{"compound": "amorphous SiO2 (densified)", "system": "one CO2 molecule", "method": "PBE0-D3(BJ) on r2SCAN+rVV10 geometries", "remark": "not checked against measurements; the glass is a bond-switching model; in some cells a lower path may be missing", "5-cell median of the bottleneck energy on the easiest permeation path through the glass, relative to the permeant in vacuum [eV]": 2.21, "median of ETS − E_min for diffusion over 5 cells (TS: highest point of the easiest path through the glass, min: lowest-energy site) [eV]": 2.15}